crystal & symmetry & functional & magnetic moment [μB per atom] \\
\hline
Y$_{2}$VAu$_{3}$ & No. 166 & DFT (PBEsol) & 0.49 \\